{"compound": "NbNiGe", "space_group": "#62", "system": "relaxed using the r2SCAN functional, b the shortest axis and c the longest", "method": "r2SCAN + SOC + Boltzmann transport with a constant mean free path", "remark": "not checked against measurements", "orbital MR (B ⊥ I, Bλ = 100 T nm, three-axis average) [%]": 2.9, "orbital MR (B ⊥ I, Bλ = 1000 T nm, three-axis average) [%]": 59, "orbital magnetoresistance with field parallel to current (average of three axes, B times mean free path = 100 T nm) [%]": 1.1, "orbital magnetoresistance with field parallel to current (average of three axes, B times mean free path = 1000 T nm) [%]": 16}
{"compound": "CaAg", "space_group": "#63", "system": "r²SCAN geometry, a < c < b setting", "method": "LAK + Boltzmann transport with a constant mean free path", "remark": "not checked against measurements", "orbital MR (B ⊥ I, Bλ = 100 T nm, three-axis average) [%]": 1.6, "orbital MR (B ⊥ I, Bλ = 1000 T nm, three-axis average) [%]": 36, "orbital magnetoresistance with field parallel to current (average of three axes, B times mean free path = 100 T nm) [%]": 0.63, "orbital magnetoresistance with field parallel to current (average of three axes, B times mean free path = 1000 T nm) [%]": 12}
{"compound": "RhPb₂", "space_group": "#140", "system": "relaxed using the r2SCAN functional", "method": "HSE06 + Boltzmann transport with a constant mean free path", "remark": "not checked against measurements", "orbital MR (B ⊥ I, Bλ = 100 T nm, three-axis average) [%]": 2.9, "orbital MR (B ⊥ I, Bλ = 1000 T nm, three-axis average) [%]": 68, "orbital magnetoresistance with field parallel to current (average of three axes, B times mean free path = 100 T nm) [%]": 1.5, "orbital magnetoresistance with field parallel to current (average of three axes, B times mean free path = 1000 T nm) [%]": 27}
{"compound": "CaBe2Ge2", "space_group": "P4/nmm", "system": "r2SCAN structure", "method": "LAK + Boltzmann transport with a constant mean free path", "remark": "not checked against measurements", "orbital MR (B ⊥ I, Bλ = 100 T nm, three-axis average) [%]": 1.9, "orbital MR (B ⊥ I, Bλ = 1000 T nm, three-axis average) [%]": 77, "orbital magnetoresistance with field parallel to current (average of three axes, B times mean free path = 100 T nm) [%]": 0.73, "orbital magnetoresistance with field parallel to current (average of three axes, B times mean free path = 1000 T nm) [%]": 10}
{"compound": "InBi", "space_group": "P4/nmm", "system": "r2SCAN structure", "method": "PBEsol + Boltzmann transport with a constant mean free path", "remark": "not checked against measurements; without dispersion, so weakly bound layers or chains may lie too far apart", "orbital MR (B ⊥ I, Bλ = 100 T nm, three-axis average) [%]": 4.6, "orbital MR (B ⊥ I, Bλ = 1000 T nm, three-axis average) [%]": 130, "orbital magnetoresistance with field parallel to current (average of three axes, B times mean free path = 100 T nm) [%]": 2.3, "orbital magnetoresistance with field parallel to current (average of three axes, B times mean free path = 1000 T nm) [%]": 31}
{"compound": "La₂Rh₂In", "space_group": "#127", "system": "relaxed using the r2SCAN functional", "method": "r2SCAN + SOC + Boltzmann transport with a constant mean free path", "remark": "not checked against measurements", "orbital MR (B ⊥ I, Bλ = 100 T nm, three-axis average) [%]": 3.2, "orbital MR (B ⊥ I, Bλ = 1000 T nm, three-axis average) [%]": 86, "orbital magnetoresistance with field parallel to current (average of three axes, B times mean free path = 100 T nm) [%]": 0.72, "orbital magnetoresistance with field parallel to current (average of three axes, B times mean free path = 1000 T nm) [%]": 14}
{"compound": "MoZn₇", "space_group": "#225", "system": "relaxed using the r2SCAN functional", "method": "r2SCAN + SOC + Boltzmann transport with a constant mean free path", "remark": "not checked against measurements", "orbital MR (B ⊥ I, Bλ = 100 T nm, three-axis average) [%]": 1.1, "orbital MR (B ⊥ I, Bλ = 1000 T nm, three-axis average) [%]": 39, "orbital magnetoresistance with field parallel to current (average of three axes, B times mean free path = 100 T nm) [%]": 0.32, "orbital magnetoresistance with field parallel to current (average of three axes, B times mean free path = 1000 T nm) [%]": 7.3}
{"compound": "NbRh", "space_group": "#123", "system": "relaxed using the r2SCAN functional", "method": "r2SCAN + Boltzmann transport with a constant mean free path", "remark": "not checked against measurements; the lattice has imaginary phonons at 295 K in one or more functionals", "orbital MR (B ⊥ I, Bλ = 100 T nm, three-axis average) [%]": 0.42, "orbital MR (B ⊥ I, Bλ = 1000 T nm, three-axis average) [%]": 13, "orbital magnetoresistance with field parallel to current (average of three axes, B times mean free path = 100 T nm) [%]": 0.16, "orbital magnetoresistance with field parallel to current (average of three axes, B times mean free path = 1000 T nm) [%]": 5.8}
{"compound": "CaRh₂B₂", "space_group": "#70", "system": "r²SCAN geometry, a < b < c setting", "method": "LAK + Boltzmann transport with a constant mean free path", "remark": "not checked against measurements", "orbital MR (B ⊥ I, Bλ = 100 T nm, three-axis average) [%]": 2.3, "orbital MR (B ⊥ I, Bλ = 1000 T nm, three-axis average) [%]": 70, "orbital magnetoresistance with field parallel to current (average of three axes, B times mean free path = 100 T nm) [%]": 0.68, "orbital magnetoresistance with field parallel to current (average of three axes, B times mean free path = 1000 T nm) [%]": 15}
{"compound": "Li₂Pt", "space_group": "#191", "system": "relaxed using the r2SCAN functional", "method": "r2SCAN + Boltzmann transport with a constant mean free path", "remark": "not checked against measurements; the lattice has imaginary phonons at 295 K in one or more functionals", "orbital MR (B ⊥ I, Bλ = 100 T nm, three-axis average) [%]": 0.35, "orbital MR (B ⊥ I, Bλ = 1000 T nm, three-axis average) [%]": 18, "orbital magnetoresistance with field parallel to current (average of three axes, B times mean free path = 100 T nm) [%]": 0.15, "orbital magnetoresistance with field parallel to current (average of three axes, B times mean free path = 1000 T nm) [%]": 7.6}
{"compound": "LaGa₂", "space_group": "#191", "system": "relaxed using the r2SCAN functional", "method": "PBEsol + Boltzmann transport with a constant mean free path", "remark": "not checked against measurements; the lattice has imaginary phonons at 295 K in one or more functionals", "orbital MR (B ⊥ I, Bλ = 100 T nm, three-axis average) [%]": 0.63, "orbital MR (B ⊥ I, Bλ = 1000 T nm, three-axis average) [%]": 24, "orbital magnetoresistance with field parallel to current (average of three axes, B times mean free path = 100 T nm) [%]": 0.30, "orbital magnetoresistance with field parallel to current (average of three axes, B times mean free path = 1000 T nm) [%]": 14}
{"compound": "Ni5Sb2", "space_group": "C2/m", "system": "r2SCAN structure, axes b < c < a", "method": "LAK + Boltzmann transport with a constant mean free path", "remark": "not checked against measurements", "orbital MR (B ⊥ I, Bλ = 100 T nm, three-axis average) [%]": 3.8, "orbital MR (B ⊥ I, Bλ = 1000 T nm, three-axis average) [%]": 74, "orbital magnetoresistance with field parallel to current (average of three axes, B times mean free path = 100 T nm) [%]": 2.2, "orbital magnetoresistance with field parallel to current (average of three axes, B times mean free path = 1000 T nm) [%]": 32}
{"compound": "NaPt3O4", "space_group": "Pm-3n", "system": "r2SCAN structure", "method": "PBEsol + Boltzmann transport with a constant mean free path", "remark": "not checked against measurements", "orbital MR (B ⊥ I, Bλ = 100 T nm, three-axis average) [%]": 1.6, "orbital MR (B ⊥ I, Bλ = 1000 T nm, three-axis average) [%]": 36, "orbital magnetoresistance with field parallel to current (average of three axes, B times mean free path = 100 T nm) [%]": 0.22, "orbital magnetoresistance with field parallel to current (average of three axes, B times mean free path = 1000 T nm) [%]": 2.6}
{"compound": "MnP-type nickel monosilicide", "space_group": "#62", "system": "relaxed using the r2SCAN functional, b the shortest axis and c the longest", "method": "HSE06 + Boltzmann transport with a constant mean free path", "remark": "not checked against measurements", "orbital MR (B ⊥ I, Bλ = 100 T nm, three-axis average) [%]": 1.1, "orbital MR (B ⊥ I, Bλ = 1000 T nm, three-axis average) [%]": 26, "orbital magnetoresistance with field parallel to current (average of three axes, B times mean free path = 100 T nm) [%]": 0.32, "orbital magnetoresistance with field parallel to current (average of three axes, B times mean free path = 1000 T nm) [%]": 8.1}
{"compound": "Ti₄P₃", "space_group": "#220", "system": "relaxed using the r2SCAN functional", "method": "PBEsol + Boltzmann transport with a constant mean free path", "remark": "not checked against measurements", "orbital MR (B ⊥ I, Bλ = 100 T nm, three-axis average) [%]": 1.8, "orbital MR (B ⊥ I, Bλ = 1000 T nm, three-axis average) [%]": 38, "orbital magnetoresistance with field parallel to current (average of three axes, B times mean free path = 100 T nm) [%]": 1.1, "orbital magnetoresistance with field parallel to current (average of three axes, B times mean free path = 1000 T nm) [%]": 23}
{"compound": "Pt₅AlP", "space_group": "#123", "system": "relaxed using the r2SCAN functional", "method": "HSE06 + Boltzmann transport with a constant mean free path", "remark": "not checked against measurements", "orbital MR (B ⊥ I, Bλ = 100 T nm, three-axis average) [%]": 1.1, "orbital MR (B ⊥ I, Bλ = 1000 T nm, three-axis average) [%]": 40, "orbital magnetoresistance with field parallel to current (average of three axes, B times mean free path = 100 T nm) [%]": 0.25, "orbital magnetoresistance with field parallel to current (average of three axes, B times mean free path = 1000 T nm) [%]": 9.7}